solid Co(C8H17N4)2 (C8H17N4 has SMILES CN(C)N=CC=N[N-]C(C)(C)C) (molecular solid, P1̄, 2 f.u. per primitive cell) was studied in rev-vdW-DF2, where its density equals 1.316 g/cm^3.
Within r2SCAN+rVV10, ZrO₂:(La,Ta) in the polar Pca2₁ phase, on 3.12% and 3.12% of cation sites respectively (fully relaxed Zr₃₀LaTaO₆₄ supercell, one special quasi-random structure) is found to have a density of 6.192 g/cm^3 and an effective infrared-active mode frequency of 298 cm⁻¹.
Within rev-vdW-DF2, Ga(CH₅N)H₃(cr) (SMILES code CN for CH₅N) (molecular solid, C2/c, 4 f.u. per primitive cell) is found to have a density of 1.598 g/cm^3, a length of the crystallographic unique axis of 4.926 angstrom and a lowest optical phonon frequency at q = 0 of 50 cm⁻¹.
tetragonal P42/nmc HfO₂ with Gd substituting 6.25% of the cation sites and charge-compensating vacancies on 1.56% of the O sites (in-plane cell vectors of the polar phase's (111) plane scaled by -3% biaxial strain, own orientation of lowest energy, one special quasi-random Hf₃₀Gd₂O₆₃ cell) was studied in r2SCAN+rVV10 (remark: the tetragonal cell is distorted, and is tetragonal only on average), where its density equals 10.149 g/cm^3 and its effective infrared-active mode frequency equals 274 cm⁻¹.
tetragonal P42/nmc HfO₂ with Sc substituting 6.25% of the cation sites and charge-compensating vacancies on 1.56% of the O sites (in-plane cell vectors of the polar phase's (111) plane scaled by +1% biaxial strain, own orientation of lowest energy, one special quasi-random Hf₃₀Sc₂O₆₃ cell) was studied in r2SCAN+rVV10 (remark: the tetragonal cell is distorted, and is tetragonal only on average), where its density equals 10.104 g/cm^3 and its effective infrared-active mode frequency equals 248 cm⁻¹.
Within r2SCAN+rVV10, the polar Pca2₁ phase of HfO₂ with 6.25 cat.% Ce ((111) layer biaxially strained by -1%, one Hf₃₀Ce₂O₆₄ quasirandom cell, no configurational averaging) is found to have a density of 10.392 g/cm^3 and an effective infrared-active mode frequency of 310 cm⁻¹.
Within rev-vdW-DF2, solid Ga2(tBu)4(C2H4N)2 (C2H4N has SMILES [CH-]=NC) (molecular crystal, space group P21/c, 2 formula units per primitive cell) is found to have a density of 1.260 g/cm^3 and a length of the crystallographic unique axis of 12.257 angstrom.
Within r2SCAN+rVV10, monoclinic (P21/c) ZrO2 with Te on 12.5% of the cation sites (stress-free, one quasi-random Zr28Te4O64 cell) is found to have a density of 5.911 g/cm^3 and an effective infrared-active mode frequency of 314 cm⁻¹.
Within rev-vdW-DF2, solid Ba(C9H23N3)(C2H12B2N)2 (C9H23N3 has SMILES CN(C)CCN(C)CCN(C)C, C2H12B2N has SMILES [BH3-][N+]([BH3-])(C)C) (molecular solid, P21/c, 4 f.u. per primitive cell) is found to have a density of 1.211 g/cm^3 and a length of the crystallographic unique axis of 18.646 angstrom.
tetragonal (P42/nmc) ZrO2 with Al on 12.5% of the cation sites and compensating vacancies on 3.12% of the O sites, with the dopants filling adjacent cation planes in turn, normal to the polar phase's a axis (Zr₂₈Al₄O₆₂ supercell, zero stress) was studied in r2SCAN+rVV10, where its density equals 5.730 g/cm^3 and its effective infrared-active mode frequency equals 244 cm⁻¹.
monoclinic (P21/c) ZrO2 with Lu on 6.25% of the cation sites and Nb on 6.25% of the cation sites (stress-free, one quasi-random Zr28Lu2Nb2O64 cell) was studied in r2SCAN+rVV10, where its density equals 6.103 g/cm^3 and its effective infrared-active mode frequency equals 342 cm⁻¹.
monoclinic (P21/c) HfO2 with Al on 6.25% of the cation sites and V on 6.25% of the cation sites (stress-free, one quasi-random Hf28Al2V2O64 cell) was studied in r2SCAN+rVV10, where its density equals 9.477 g/cm^3 and its effective infrared-active mode frequency equals 327 cm⁻¹.
polar orthorhombic (Pca21) Hf₀.₅Zr₀.₅O₂ with La on 18.8% of the cation sites and compensating vacancies on 4.69% of the O sites (fully relaxed Hf₁₃Zr₁₃La₆O₆₁ supercell, one special quasi-random structure) was studied in r2SCAN+rVV10 (remark: the polar phase is strongly distorted), where its density equals 7.794 g/cm^3 and its effective infrared-active mode frequency equals 270 cm⁻¹.
Within r2SCAN+rVV10, the polar Pca2₁ phase of Hf₀.₅Zr₀.₅O₂ with 6.25 cat.% Ce ((111) layer biaxially strained by -3%, one Hf₁₅Zr₁₅Ce₂O₆₄ quasirandom cell, no configurational averaging) is found to have a density of 8.443 g/cm^3 and an effective infrared-active mode frequency of 314 cm⁻¹.
Within r2SCAN+rVV10, polar orthorhombic (Pca21) Hf0.5Zr0.5O2 with La on 12.5% of the cation sites and compensating vacancies on 3.12% of the O sites ((111) film at +2% biaxial strain, one quasi-random Hf14Zr14La4O62 cell) (remark: the polar phase is strongly distorted) is found to have a density of 7.755 g/cm^3 and an effective infrared-active mode frequency of 252 cm⁻¹.
Within r2SCAN+rVV10, wurtzite GaN co-doped with Sr (12.5% of cation sites) and Ge (12.5% of cation sites) (fully relaxed Ga₃₆Sr₆Ge₆N₄₈ supercell, one special quasi-random structure) is found to have a density of 5.849 g/cm^3, an effective frequency of polar phonons polarized perpendicular to c of 490 cm⁻¹ and an effective polar-mode frequency along the c-axis of 472 cm⁻¹.
solid C6H20N4Si (SMILES CN(C)N[Si](C)(C)NN(C)C) (molecular solid, P1̄, 2 f.u. per primitive cell) was studied in rev-vdW-DF2, where its density equals 1.099 g/cm^3 and its lowest optical phonon frequency at q = 0 equals 29 cm⁻¹.
wurtzite AlN co-doped with Ca (8.33% of cation sites) and Si (8.33% of cation sites) (fully relaxed Al₄₀Ca₄Si₄N₄₈ supercell, one special quasi-random structure) was studied in r2SCAN+rVV10, where its density equals 3.257 g/cm^3, its effective frequency of polar phonons polarized perpendicular to c equals 635 cm⁻¹ and its effective polar-mode frequency along the c-axis equals 578 cm⁻¹.
Within r2SCAN+rVV10, the polar Pca2₁ phase of Hf₀.₂₅Zr₀.₇₅O₂ with 6.25 cat.% Ce (fully relaxed Zr₂₃Hf₇Ce₂O₆₄ supercell, one special quasi-random structure) is found to have a density of 7.060 g/cm^3 and an effective infrared-active mode frequency of 299 cm⁻¹.
Within PBEsol, randomly located nitrogen interstitial defects (N_i) in iridium (Ir) [#225] (N_defects/N_sites = 5.8/100) is found to have a density of 21.8 g/cm^3 and a volumetric strain with respect to the ideal crystal with an equal number of sites (error bar of at least 0.5 percentage points) of 4.1 %.
Within r2SCAN+rVV10, non-crystalline AlN (from 5 simulation cells, each containing 108 atoms) (remark: a learned potential made the glass) is found to have a density of 3.12 g/cm³.
Within r2SCAN+rVV10, polar orthorhombic (Pca21) Hf₀.₅Zr₀.₅O₂ with Ba on 3.12% of the cation sites and compensating vacancies on 1.56% of the O sites ((001) layer biaxially strained by +2%, one Zr₁₆Hf₁₅BaO₆₃ quasirandom cell, no configurational averaging) is found to have a density of 7.875 g/cm^3 and an effective infrared-active mode frequency of 278 cm⁻¹.
Within r2SCAN+rVV10, ZrO₂:(Ca,Nb) in the polar Pca2₁ phase, on 3.12% and 6.25% of cation sites respectively (fully relaxed Zr₂₉Nb₂CaO₆₄ supercell, one special quasi-random structure) is found to have a density of 5.969 g/cm^3 and an effective infrared-active mode frequency of 302 cm⁻¹.
Within r2SCAN+rVV10, polar orthorhombic (Pca21) ZrO2 with Ce on 9.38% of the cation sites (stress-free, one quasi-random Zr29Ce3O64 cell) is found to have a density of 6.130 g/cm^3 and an effective infrared-active mode frequency of 291 cm⁻¹.